ωB97X-D3(BJ) gives the post-reaction adduct of the gas-phase exchange reaction TaI$_5$ + Al(N(CH$_3$)$_2$)3 → Ta(N(CH$_3$)$_2$)I4 + Al(N(CH$_3$)$_2$)2I (multiplicity = 1) an Al–I distance (bond formed in the reaction) of 2.50 Å and an aluminum-iodine bond order from Mayer analysis for the bond that the reaction forms of 1.01.